Computed values

titanium disilicide (Cmcm), solute Be atoms, chemical potentials bounded by the elemental phases or spontaneous vacancy formation, competing compounds not considered | DFT-r2SCAN (remark: not checked against measurements) | activation energy for interstitial diffusion at equilibrium under Ti-rich conditions, referenced to the most stable site: 4.87 eV | activation energy for interstitial diffusion at equilibrium under Si-rich conditions, referenced to the most stable site: 4.16 eV
Nb4N3 (I4/mmm), solute Ta atoms, chemical potentials bounded by the elemental phases or spontaneous vacancy formation, competing compounds not considered | DFT-r2SCAN (remark: not checked against measurements) | activation energy for interstitial diffusion at equilibrium under Nb-rich conditions, referenced to the most stable site: 8.98 eV | activation energy for interstitial diffusion at equilibrium under N-rich conditions, referenced to the most stable site: 10.61 eV